DFT results

PET-OMAD-S (machine-learned potential) gives ScYGaN₃ (P3m1) a volume of 11.6 Å³/atom. DFT (PBE) predicts that β-Ge₃N₄ (P6₃/m) (uniaxial [0001] strain of +0.8%) has a calculated band gap of 1.84 eV. DFT-LDA gives TiWO5 (Amm2) a lattice constant a of 3.742 Å, a lattice constant b of 3.780 Å, a lattice constant c of 12.55 Å, a density of 5.830 g/cm³, a mean distance to the nearest neighbour of 1.874 Å and a shortest distance from W to its first shell of neighbours of 1.810 Å. DFT (PBEsol) gives CdSnPSb (R3m) (at a pressure of 4 GPa) a volume of 27.9 Å³/atom.